LAK run on YCuAl intermetallic (P-62m, no. 189), after r2SCAN structural relaxation finished: a-axis ρ₀λ figure of merit in the constant-mean-free-path approximation = 17.1 ×10⁻¹⁶ Ω m², (ρ₀λ)_c, constant mean free path = 11.6 ×10⁻¹⁶ Ω m², constant-mean-free-path ρλ (harmonic mean over the three principal axes) = 14.8 ×10⁻¹⁶ Ω m²
DD-r2SCAN + one-dimensional multiphonon theory with HSE06 coupling run on alpha-quartz SiO2 (P3221), Bi on Si's site, net spin 0 μB at charge +1 and 1 μB at charge 0 (remark: one vibration describes it poorly; such values missed their lab check badly, and real capture can be far faster) finished: hole capture cross section by direct multiphonon emission at 300 K for the defect in charge state 0 = 4.2e-22 cm²
HSE06 hybrid DFT run on Si, Pd hopping between interstitial positions, path: the lowest for long-range travel, charge 0 (remark: the same calculation in r2SCAN missed its lab check) finished: lowest principal component of the activation elastic dipole tensor, transition state minus the orientation average of the ground state (positive if the crystal expands) = 1.1 eV, intermediate principal component of the activation elastic dipole, saddle point minus orientation-averaged ground state (positive if it expands the crystal) = 3.8 eV, largest eigenvalue of ΔPij = Pij(saddle) − ⟨Pij(ground state)⟩ averaged over orientations (positive for lattice expansion) = 3.8 eV
r2SCAN ΔSCF on r2SCAN+rVV10 geometries run on fluorinated α-Al2O3(0001), with 15.3 bridging F per nm², surface Al atom (bonded to 3 O and 2 F; 1.2 Å below the adsorbate-free surface's top heavy atom) beside reacted SiH2 (turned into FH2Si (with F from the slab, on Al)), coverage 0.73 per nm² (remark: its lab check passed, but had no case like this; other products may be lower) finished: XPS chemical shift of Al 2p3/2 from the substrate component = 0.30 eV, initial-state contribution to the Al 2p3/2 core-level shift relative to the substrate peak = 0.38 eV, final-state term of ΔEB(Al 2p3/2) relative to the substrate peak = -0.08 eV
r2SCAN meta-GGA run on a-InGaZnO4 cooled at a rate of 270 × 10¹² K/s, O atom (bonded to 3 In; 3.82 Å from the defect) at an O vacancy holding two H (charge 0; as two H on metals; the missing O was bonded to 2 In, 1 Ga and 1 Zn; nearest metals Ga at 1.8 Å, In at 2.2 Å, In at 2.3 Å, Zn at 2.3 Å and In at 3.6 Å) (remark: such values missed their lab check; a learned potential made the glass; the sign means little, as η is near 1) finished: C_Q(¹⁷O) = -3.99 MHz, electric-field-gradient (EFG) asymmetry η = 0.92
LAK + Landauer transport run on Ag at the Σ5 (210)[001] symmetric tilt grain boundary of Ir (fcc), occupying Ir lattice sites, 3.03 solutes per nm² (remark: the same calculation in r2SCAN missed its lab check on pure metals' clean boundaries; may not be converged) finished: additional specific resistance due to the solute = 0.155 fΩ m², RA product = 0.639 fΩ m², mean probability of electron backscattering at the interface = 56.3 %, G/A (Landauer) = 0.8811 ×10¹⁵ S/m²
rev-vdW-DF2 run on SiHI3 adsorbed at the Ni-terminated (100) face of δ-Ni2Si, with axes b < a < c (remark: some starts fell apart, so it may be short-lived) finished: closest I(ads)–Ni(surf) contact = 2.57 Å, closest Si(ads)–Ni(surf) contact = 2.16 Å, closest H(ads)–Ni(surf) contact = 1.52 Å, d_max(I-Si) within the adsorbate = 2.79 Å, intramolecular Si–H bond length of the adsorbed species = 1.90 Å
ωB97M-V/SMD//B3LYP-D4 run on Si-O bond cleavage in Si(CH3)3-OSi(CH3)3 by OH⁻ in aqueous solution, microsolvated by 3 extra waters, 1 mol/L etchant, associative route (remark: this method missed its lab check) finished: G_rel of the reactant complex (RC) at 25 °C, with the infinitely separated reactants set to zero = 31.4 kJ mol⁻¹, Gibbs free energy of the first transition state (Si-O bond formation) relative to the separated reactants at 25 °C = 80.3 kJ mol⁻¹, free energy of the adduct intermediate relative to the isolated reactants at 25 °C = 75.4 kJ mol⁻¹, ΔG of TS2 vs. separated reactants (Si–O cleavage, 25 °C) = 82.6 kJ mol⁻¹, ΔG(separated reactants → product complex) at 25 °C = 21.3 kJ mol⁻¹
r2SCAN+rVV10 run on (Ca, Ti) co-doped layered hexagonal GaN with 4.17% Ca and 4.17% Ti on the cation sites, layers held flat, relaxed lattice parameters and positions (zero stress), one Ga44Ca2Ti2N48 SQS, no configurational averaging (remark: not checked against measurements) finished: lattice parameter a = 3.339 Å, lattice constant c = 4.667 Å
rev-vdW-DF2 run on Mo(CH2CHCH2)Cp(CO)2 adsorbed on Mo(110) (remark: this method missed its lab check) finished: adsorption energy ΔE_ads (exothermic negative) = -5.17 eV, E_form using solid Mo and CH4, H2O and H2 gases as references = 7.32 eV
DFT (PBEsol) run on interstitial N at the coincidence interface of RuAl(110) with Ti-terminated TiN(111), solute coverage 1 atom per 1.64 nm², 13:21 coincidence cell, 11.3° rotation, TiN strained 1.7% and -1.2% (remark: the same calculation in r2SCAN missed its lab check; an idealized interface, with no sites tried inside the TiN; the conductor would break within itself first) finished: ΔW_sep per solute atom (Rice-Wang), solute on the TiN fracture surface, negative for embrittlement = -0.66 eV
LAK on r2SCAN geometries run on amorphous indium gallium zinc oxide with an atomic ratio of In:Ga:Zn = 5:1:3, Ga atom (neighbours O at 1.93, 1.93, 1.99 and 2.03 Å; H at 1.66 Å; nearest metal Zn at 3.12 Å; 1.66 Å from the defect) at an O vacancy holding two H (charge 0; as two H on metals; the missing O was bonded to 3 In and 1 Ga; nearest metals Ga at 1.9 Å, In at 2.3 Å, In at 2.3 Å, In at 2.4 Å and In at 3.5 Å) (remark: such values missed their lab check; a learned potential made the glass) finished: ⁷¹Ga quadrupolar coupling constant C_Q = -16.6 MHz, electric-field-gradient (EFG) asymmetry η = 0.65
transition-state theory on optB88-vdW//r2SCAN+rVV10 run on a-Si3N4 with 4.3 NH2/nm² and 4.3 NH/nm², reaction [C2H3O2]* + WCl5 → Cl* + [C2H3O2]WCl4 at a full inhibitor layer of acetic acid (bound by AcOH + NH2* → C2H3O2* + NH3; 4.3 per nm²), less one molecule per cell,, in-plane cell area 1.16 nm², pressure of the gas 10 Pa (remark: not checked against measurements; its edge-sharing tetrahedra may be unusually reactive; one patch of a glass that a learned potential made; the slab has a lower form; with estimated vibrations) finished: lg(k/s⁻¹) for the reaction starting from the adsorbed state, 400 °C = -1.2
HSE06 on r2SCAN+rVV10 geometries run on zinc blende GaN doped with 29.2% Sc on the cation sites, relaxed lattice parameters and positions (zero stress), one Ga34Sc14N48 SQS, no configurational averaging (remark: this method missed its lab check) finished: calculated electronic band gap (counting any defect levels) = 3.64 eV
rev-vdW-DF2 run on van der Waals stack of 4 WSe2 layers ordered AbA, BcB, CaC, AbA from the bottom up, stacking written from the bottom layer up, anion sites capitalized (remark: not checked against measurements) finished: vacuum-aligned VBM (upper-side vacuum) = -5.170 eV, CBM energy referenced to the top-surface vacuum level = -4.089 eV
r2SCAN + Boltzmann transport with a constant relaxation time run on Ti2GeC MAX phase (P63/mmc), r2SCAN structure (remark: this method missed its lab check on Hall coefficients for a constant mean free path; a component's sign depends on the scattering that is assumed) finished: ordinary RH (B ∥ a, B → 0, 295 K) = -3.77 ×10⁻¹⁰ m³/C, low-field ordinary Hall coefficient RH at 295 K for B ∥ c = -1.10 ×10⁻¹⁰ m³/C, orientation-averaged normal Hall coefficient at 295 K (low field, negative for n-type conduction) = -2.88 ×10⁻¹⁰ m³/C